Computed values

amorphous Ga-Zn oxide (Ga:Zn = 1:2), O atom (bonded to 1 Ga and 3 Zn; 3.74 Å from the defect) at interstitial H (charge -1; as a hydroxyl; nearest metals Zn at 2.4 Å, Ga at 2.6 Å, Zn at 2.6 Å, Ga at 2.6 Å and Zn at 3.0 Å); HSE06 on r2SCAN geometries (remark: such values missed their lab check; a learned potential made the glass; metals trap two of the electrons, and in HSE06 such forms are almost never as stable as charge +1); quadrupole coupling C_Q of ¹⁷O 2.26 MHz